Computed values

[PBE+D3(BJ)] Al3GaN4 (P-43m) (remark: doubtful: the result may have an error that comes from the set-up or the analysis): effective mass of electrons = 0.35 m_e
[LDA] GeSi11 (Pmm2) (remark: doubtful): effective mass of electrons = 0.26 m_e
[PW91] SnSi5C6 (P3m1), ε_biax = -3.6% in the (10-10) plane: effective mass of electrons = 0.38 m_e
[PBE+D4] HgZnBr4, 2D form, biaxial in-plane strain ε = +2.4% (remark: doubtful): effective mass of electrons = 0.48 m_e
[vdW-DF] NiAs-type BaO (P6_3/mmc), under uniaxial strain of -2.4% in the [1-100] direction, other dimensions fixed (remark: doubtful): effective mass of electrons = 0.54 m_e; vs experiment: unstrained BaO (phase not stated): electron mass = 0.86 m_e (500 to 700 K, polaron, Hall mobility)
[PBE] InAlO3 (C2/m), at 6 GPa: effective mass of electrons = 0.29 m_e
[PBE+D3(BJ)] HgZnCd2Mg2Te6 (C2), ε_biax = -1% in the (100) plane: effective mass of electrons = 0.07 m_e
[LDA] Na6Cr2O8BrCl (P4mm): effective mass of electrons = 2.37 m_e
[LDA] Zn4GeSi3As8 (P-4): effective mass of electrons = 0.16 m_e
[PBEsol] CaF2 (Fm-3m): effective mass of electrons = 0.54 m_e
[PBE] Be2NaBO3F2 (R32): effective mass of electrons = 0.61 m_e
[PBEsol] rock-salt NaI, biaxially strained by +1% in the (111) plane, cell otherwise fixed: effective mass of electrons = 0.26 m_e
[r2SCAN] ScGe2SbTe5 (P3m1), ε_biax = +1.5% in the (0001) plane: effective mass of electrons = 0.25 m_e
[r2SCAN+D3(BJ)] PtZrS4 (P2/m), ε_biax = +1.5% in the (100) plane: effective mass of electrons = 0.46 m_e
[r2SCAN] GaInAs2 (Pmn2_1): effective mass of electrons = 0.03 m_e
[r2SCAN] ScInNa2F6 (Fm-3m): effective mass of electrons = 0.80 m_e
[PBEsol] Zr3Hf3Si2O16 (C2) (remark: doubtful): effective mass of electrons = 3.51 m_e
[PBEsol] Zr3Pb2CaO9 (P4mm), at the lattice parameters of CaPb2Ti3O9: effective mass of electrons = 0.44 m_e
[LAK] GeSb2S4 (R3m), -1% [0001] uniaxial strain: effective mass of electrons = 0.29 m_e
[PBEsol] wurtzite AlN (P63mc), +3.6% shear strain between [0001] and [11-20]: effective mass of electrons = 0.35 m_e
[PBEsol] As4Se3S3, 2D form, uniaxial ε = +2% along the shortest lattice translation: effective mass of electrons = 0.91 m_e
[TPSS] high quartz (SiO2), +3% [0001] uniaxial strain: effective mass of electrons = 0.54 m_e; vs experiment: SiO2 (amorphous): electron mass = 0.5 m_e (film, tunnelling effective mass, thermally grown thin oxide, Fowler-Nordheim tunnelling)
[r2SCAN] TiHfSr2O6 (Amm2), +1.2% [100] uniaxial strain: effective mass of electrons = 1.83 m_e
[PBEsol] GeSc2Te4, 2D form, uniaxial ε = +1.6% along the shortest lattice translation (remark: doubtful): effective mass of electrons = 1.32 m_e
[PBEsol] TiSi3O8 (R3m), -4.5% [1-100] uniaxial strain (remark: doubtful): effective mass of electrons = 5.80 m_e
[PBE] Al3InN4 (Pm), biaxially strained by +4.5% in the (001) plane, cell otherwise fixed: effective mass of electrons = 0.20 m_e
[LDA] WCs4SeO6 (P3) (remark: doubtful): effective mass of electrons = 5.14 m_e
[SCAN] SrPbZrTiO6 (Pmm2), -1.5% uniaxial strain along [001] (remark: doubtful): effective mass of electrons = 0.86 m_e
[PW91] LiBO2 (P2_1/c), under an applied pressure of 4 GPa (remark: doubtful): effective mass of electrons = 2.01 m_e
[PBE] Sn3SSe5 (P3m1): effective mass of electrons = 0.30 m_e
[LDA (VWN)] TiHf2O6 (P-3m1), at the lattice parameters of Hf2ZrO6: effective mass of electrons = 2.20 m_e
[PBEsol] Ge2ZrSiO6 (P4/mmm), at the lattice parameters of Ge2ZrTiO6: effective mass of electrons = 0.24 m_e